Calculated properties

| crystal | space group | case | theory | remark | result |
|---|---|---|---|---|---|
| trigonal Y3PdAl5 | P31m | neutral Y-on-Al antisite (9-fold site), 27-atom cell | DFT-LDA | - | density of states within about 0.4 eV of the Fermi energy 0.488 states/eV per atom |
| orthorhombic Pd3Ni4Ge4 | Imm2 | Si dopant on a Ge site (9-fold site), 1 in 12 | rev-vdW-DF2 | - | density of states within about 0.4 eV of the Fermi energy 0.420 states/eV per atom |
| tetragonal Ti4CoCu3 | I4mm | - | r2SCAN meta-GGA | - | density of states within about 0.4 eV of the Fermi energy 0.890 states/eV per atom |
| orthorhombic Fe3O4 | Amm2 | Ca dopant on a Fe site (site 1 of 2), 1 in 18 | DFT (PBEsol) | doubtful: it relaxed to a cell whose proportions differ from the given one's by over 8% | density of states within about 0.4 eV of the Fermi energy 0.520 states/eV per atom; spin polarization near the Fermi level 3.09 %; total magnetic moment per cell 4.946 Bohr magnetons; largest local magnetic moment (spin contribution) 3.545 Bohr magnetons |